bixbyite In2O3 in Ia-3, Cr_In, charge 0, spin 3/2, on the In site with 6 O at a mean 2.18 Å, about S6 symmetry, nucleus: Cr with 6 O at 2.05 Å, part of the defect and with the most spin / HSE (remark: transition-metal guests' couplings missed their lab check; the orbital term is left out, and may be large) / principal ⁵³Cr hyperfine value (smallest in size) 26.1 MHz / principal ⁵³Cr hyperfine value (middle in size) 30.9 MHz / principal ⁵³Cr hyperfine value (largest in size) 30.9 MHz / core-polarization part of the isotropic ⁵³Cr hyperfine coupling 56.5 MHz
β-Si3N4 in P63/m, Cr on Si's site, charge +1, spin 1/2, about Cs symmetry, nucleus: Cr with 4 N at 1.77 to 1.79 Å, part of the defect and with the most spin / HSE (remark: transition-metal guests' couplings missed their lab check; the orbital term is left out, and may be large) / principal ⁵³Cr hyperfine value (smallest in size) -24.7 MHz / principal ⁵³Cr hyperfine value (middle in size) 38.9 MHz / principal ⁵³Cr hyperfine value (largest in size) 42.4 MHz / core-polarization part of the isotropic ⁵³Cr hyperfine coupling 64.7 MHz